First-principles data

GGA-PBEsol run on ZnY2Pd3 (space group P4/mmm), +2% biaxial strain in the (001) plane (remark: doubtful: the k-mesh, or the interpolation on it, may be too coarse) finished: D(E) averaged from about 0.2 eV below to about 0.2 eV above E_F = 0.501 states/eV per atom, strain energy per atom = 7.154 meV/atom, average of the two in-plane principal stresses (tension taken as positive) = 3.056 GPa
rev-vdW-DF2 run on ε-tantalum(III) nitride (space group P-62m) finished: D(E) averaged from about 0.2 eV below to about 0.2 eV above E_F = 0.094 states/eV per atom
LDA run on MnNiGa (space group P6_3/mmc) finished: D(E) averaged from about 0.2 eV below to about 0.2 eV above E_F = 0.649 states/eV per atom, near-E_F spin polarization = -17.85 %, largest atomic spin magnetic moment = 2.544 μ_B, magnetocrystalline anisotropy energy (positive for an easy axis) = -0.024 meV/atom, MCA energy density (+ easy axis, − easy plane) = -0.328 MJ/m³, atomic orbital magnetic moment (most magnetic element) = 0.004 μ_B
vdW-DF run on LaNiRuSn2 (space group P4/nmm) finished: D(E) averaged from about 0.2 eV below to about 0.2 eV above E_F = 0.588 states/eV per atom